| compound | symmetry | theory | r2SCAN superconducting transition temperature from isotropic Eliashberg theory [K] |
|---|---|---|---|
| Ho5In3 | I4/mcm | isotropic Eliashberg theory in r2SCAN | 0.4 |